{"compound": "monoclinic gallium sesquioxide", "system": "Zn_Ga-F_O associate, charge +1, spin 1/2, on the Ga site with 4 O at a mean 1.84 Å and the O site with 3 Ga at a mean 1.91 Å, about C1 symmetry, nucleus: Ga with 4 O at 1.82 to 1.88 Å, 3.21 Å from the atom with the most spin", "method": "PBEsol on HSE06 geometries", "⁶⁹Ga nuclear quadrupole coupling eQV_zz/h [MHz]": 19.7, "integrated spin magnetization in the atom's Voronoi volume [electrons]": -0.002}
{"compound": "wurtzite gallium mononitride", "system": "S_N-Mn_Ga associate, charge 0, spin 5/2, about Cs symmetry, nucleus: Ga with 4 N at 1.91 to 1.96 Å, 3.22 Å from the atom with the most spin, mean of 2 alike", "method": "HSE", "⁶⁹Ga nuclear quadrupole coupling eQV_zz/h [MHz]": -9.87, "asymmetry parameter η": 0.67, "integrated spin magnetization in the atom's Voronoi volume [electrons]": 0.008, "PAW-sphere s spin population of the atom [electrons]": 0.003, "site-projected net spin of p character (PAW sphere) [electrons]": 0.003, "d-projected spin magnetization within the atom's PAW sphere [electrons]": 0.002}